DFT results

monoclinic Cu₂CdGeS₃Te (No. 8) / PET-OMAD-S+D3(BJ) (machine-learned potential) / Hill shear modulus 23.52 GPa / isotropic Young's modulus in the Voigt–Reuss–Hill (VRH) scheme 63.82 GPa / polycrystalline Poisson's ratio ν (Hill average) 0.357 / polycrystalline longitudinal sound velocity 4.413 km/s / transverse elastic wave velocity in the polycrystal 2.082 km/s / Debye temperature ΘD from the average sound velocity 254.9 K
rhombohedral Pb₃Sn₂STe₄ (112̄0) surface (No. 160), 6.7 Å film / LDA / E_vac − E_VBM 4.69 eV
rhombohedral NaCrSe₂ (No. 160), As dopant on a Se site (site 2 of 2), 1 in 14 / DD-r2SCANH / theoretical largest energy gap near the Fermi level 0.877 eV / theoretical HOMO-LUMO energy gap ΔEHL 0.000 eV / total spin magnetic moment of the cell 20 μ_B / largest atomic spin magnetic moment 3.240 μ_B
monoclinic Al₃B₂As₅ (No. 8), P dopant on an As site (next to 2 Al and 2 B), 1 in 25 / PET-OMat-S+D3(BJ) (machine-learned potential) / substitutional energy -0.31 eV
monoclinic ScWN₃ (001) surface (No. 11), 15.0 Å film / HLE16 / electron affinity χ 5.24 eV
tetragonal Mg₃Si₂ (No. 127), Al dopant on a Si site, 1 in 16 / WC (remark: doubtful: it includes the strain energy of another functional's geometry) / substitutional energy 0.45 eV
triclinic Sr₄Zr₄O₁₁ (No. 1), neutral Sr vacancy defect (site 1 of 4), 38-atom cell / r²SCAN / total spin magnetic moment of the cell 2 μ_B / largest atomic spin magnetic moment 0.054 μ_B
half-Heusler MgCuSb (110) surface (No. 216), 10.9 Å film / PBEsol / DOS near EF (about ±0.2 eV) 0.182 states/eV per atom
tetragonal Sc₄TiN₅ (110) surface (No. 139), 6.6 Å film / HSEsol (remark: doubtful: it includes the strain energy of another functional's geometry) / γ_surf 1.46 J m-2
orthorhombic Li₃ClI₂ (100) surface (No. 44), 6.4 Å film / HSE12s / theoretical energy gap 5.44 eV
SrCu2O2 (I41/amd), Ir substituting for Sr, 10% Ir / PBEsol (remark: doubtful: the result may have an error that comes from the set-up or the analysis) / largest atomic spin magnetic moment 0.995 μ_B
rhombohedral Fe₆Co (112̄0) surface (No. 148), 5.2 Å film / LDA (remark: doubtful: it includes the strain energy of another functional's geometry) / γ_surf 3.75 J m-2
tetragonal YMnSiN (No. 129) / r²SCAN (remark: doubtful: it includes the strain energy of another functional's geometry) / E_f -1.08 eV/atom
tetragonal Ge₂C (110) surface (No. 141), 7.4 Å film / r2SCAN+rVV10 / DOS near EF (about ±0.2 eV) 0.400 states/eV per atom
Cr4Ru, (100) film, about 10 Å thick ({210} on the underlying cubic axes) / LDA / WF 4.58 eV
Na2Ga2GeS6 (Fdd2), neutral S vacancy (site 3 of 3), 44-atom cell / HSE06 / average outward movement of the atoms coordinating the defect site -0.347 Å / largest displacement magnitude among host-lattice atoms 0.802 Å
rhombohedral IrNi (No. 166), Pt dopant on a Ni site, 1 in 16 / r²SCAN / substitutional energy 0.08 eV
Sr5AgZn4 (P4/mmm), (110) surface, 5.4 Å film / HSE06 / WF 2.57 eV
InGa6AlSb8 (P1), neutral Ga vacancy (site 1 of 6), 32-atom cell / HSE06 / theoretical largest energy gap near the Fermi level 0.238 eV / theoretical HOMO-LUMO energy gap ΔEHL 0.000 eV
rhombohedral KNa₂Au₃AsP (No. 160) / PET-OMAD-S+D3(BJ) (machine-learned potential) / bulk modulus K 42 GPa
cubic Pt₃Al (No. 221), Ti dopant on a Pt site, 16.7% Ti / TPSS / DOS near EF (about ±0.4 eV) 0.776 states/eV per atom
rhombohedral BaSrBiAt (112̄0) surface (No. 160), 10.0 Å film / rMS-RPBEl / theoretical min. direct gap 1.034 eV
tetragonal BeH₂ (beryllium hydride) (No. 122), (110)-oriented surface, 5.6 Å film / HSE06 / E_vac − E_VBM 8.34 eV
CsCaAt3 (Cmcm), I substituting for At (4-fold site), 5.56% I / LAK / theoretical largest energy gap near the Fermi level 3.107 eV / theoretical HOMO-LUMO energy gap ΔEHL 3.107 eV
tetragonal MoCuAl₄ (101) surface (No. 123), 13.5 Å film / PBEsol (remark: doubtful: the cells may differ in a second way, such as a distortion that only some of them made, so their differences needn't come from the stated change) / WF 4.17 eV
cubic ordered RuGe₀.₅Si₀.₅ (No. 225), Co dopant on a Ru site, 1 in 16 / TM / DOS near EF (about ±0.4 eV) 0.282 states/eV per atom
tetragonal W₂Ag₂CuAl₃ (No. 99), neutral Cu-on-Ag antisite defect, 32-atom cell / HSE06 / DOS near EF (about ±0.4 eV) 0.413 states/eV per atom
trigonal SrCu₂SnSb₂ (No. 164), neutral Sn-on-Sr antisite defect, 24-atom cell, from the pure elements / HSE06 (remark: doubtful: it includes the strain energy of another functional's geometry) / formation energy E_f 2.90 eV
Rb₂NiSb₂, slab model of the (100) surface, about 7 Å thick (on the ordered crystal's own axes), with As for the outermost Sb / r²SCAN / electron affinity χ 1.03 eV
hexagonal Zr₆CoIn₂ (No. 189) / HSE06 / DOS near EF (about ±0.4 eV) 0.857 states/eV per atom / Hill shear modulus 53.06 GPa / isotropic Young's modulus in the Voigt–Reuss–Hill (VRH) scheme 136.6 GPa / C11 177.6 GPa / C12 84.70 GPa / C13 64.84 GPa
IrGa2O6 (Pnnm), (100) surface, 9.0 Å film / r2SCAN+D3(BJ) / WF 7.06 eV
tetragonal MgHg₂Zn₂Se₅ (No. 119) / DD-PBE0 / theoretical largest energy gap near the Fermi level 1.276 eV / theoretical HOMO-LUMO energy gap ΔEHL 1.276 eV